Simulation summary

r2SCAN shifted to the HSE06 gap run on orthorhombic potassium sodium plutonium oxide KNa2PuO5 in Immm, no. 71 finished: direct absorption onset at α = 1 μm⁻¹ = 3.48 eV, calculated absorption onset energy minus bandgap = 0.18 eV, direct absorption onset at α = 10 μm⁻¹ = 3.62 eV, linear absorption coefficient (direct transitions, 589 nm) = 0.00 per μm, ideal PCE at 0.5 μm absorber thickness (direct transitions only) = 1.4 %
r2SCAN+rVV10 run on cubic lanthanum phosphide La4P3 in I-43d, no. 220 finished: average Bader volume of La = 23.2 Å^3, average Bader volume of P = 29.5 Å^3
r2SCAN+U+rVV10 run on K3V2Cl9 in P63/mmc finished: spontaneous magnetization = 0.13 T
DFT (r2SCAN) run on SrFeCoP2 in I-4m2 finished: unscreened Drude plasma frequency ħω_p = 3.42 eV, lowest unscreened intraband plasma energy over electric-field directions = 2.21 eV, lowest plasmon energy = 16.74 eV, solar absorptance α_s (opaque) = 51 %, light transmittance τ_v of a 10 nm layer = 36 %, energy width ΔE of the hyperbolic window = 0.00 eV
HSE06 with spin–orbit coupling run on monoclinic barium gallium arsenide BaGa2As2 in P2_1/c, no. 14 finished: electron effective mass m* = 0.46 m_e
DFT (r2SCAN) run on orthorhombic intermetallic Nb2PdIn in Pmma, no. 51 finished: single-crystal elastic constant C44 = 64.2 GPa, single-crystal elastic constant C55 = 45.0 GPa, single-crystal elastic constant C66 = 39.9 GPa
DFT (r2SCAN) run on tetragonal intermetallic Co3IrGa4 in I4/mmm, no. 139 finished: m(Ir) = -0.04 Bohr magnetons
r2SCAN+U run on rhombohedral lithium thallium vanadium fluoride LiTl2V3F12 in R-3m, no. 166 finished: electron effective mass m* = 7.70 m_e